Simulation summary

rev-vdW-DF2 gives MoO<sub>2</sub>Cl<sub>2</sub>* dissociation into MoOCl<sub>2</sub>* and O* on Si-terminated Mo<sub>3</sub>Si(110) with 14.8 preadsorbed H atoms per nm² (supercell area of 1.35 nm²) (remark: the layer rearranges into a higher form than its reference, and a lower one may exist; a lower path, on which other bonds change too, may exist) a length of the breaking Mo-O bond in the transition state of 2.68 Å, an abs(ν<sub>imag</sub>) at the TS, rigid slab of 186 cm⁻¹, a Bader charge on the adsorbate in the transition state (net) of -2.61 e and a ΔZPE‡ (forward) of -0.03 eV. rev-vdW-DF2 gives *MoOCl<sub>3</sub> → *MoCl<sub>3</sub> + *O on Mo(110) predosed with boron to 23.2 atoms nm⁻² (supercell area of 1.12 nm²) (remark: the barrier may be too high, as the path starts above the reactants' lowest state) a length of the breaking Mo-O bond in the transition state of 3.08 Å, an abs(ν<sub>imag</sub>) at the TS, rigid slab of 30 cm⁻¹, a Bader charge on the adsorbate in the transition state (net) of -1.22 e and a ΔZPE‡ (forward) of -0.03 eV.